crystal, symmetry, case, method, result
(010) HfO4Sn surface, Cmmm, 3.4 Å thick film, DFT-PBE, ⟨d_NN⟩ 2.055 Å; film thickness measured between the outermost atomic centers 2.603 Å; shortest nearest-neighbor distance 2.038 Å
rock-salt PbSe, Fm-3m, "(110) surface, 6.5 Å film", DFT-PBE, specific surface energy 0.5 J/m2
ordered In2Te1.5S1.5, P1, -, SevenNet-0+D3(BJ) (machine-learned potential), bulk modulus B_0 26 GPa
TaMo, Pm-3m, -, EAM (force field), atomic volume 17 Å³/atom